Simulation summary

crystal, method, log10 hole carrier concentration (cm-3), acceptor binding energy [eV], log10 of the compensating charge concentration in cm⁻³, supersaturation expressed as a chemical potential difference [eV]
"4H-SiC, doped with 10^19.5 cm⁻³ Al, grown at 2050 °C with anion share 1", r²SCAN, 18.75, 0.160, 13.98, -0.956